[r2SCAN] C (Fd-3m, #227), substitutional Sn on the C site at the 90° Shockley partial dislocation, Burgers vector 1/6⟨112⟩, line along ⟨110⟩, glide plane (111), core structure: glide set, with the double-period reconstruction, one defect per 10.1 Å of line: d_min(Sn–X) in bulk, X = any neighboring atom, charge state 0 = 1.88 angstrom, Löwdin atomic charge on Sn in the bulk (q = 0) = 1.38 e, relaxation volume in the bulk, charge state 0 = 17.1 Å^3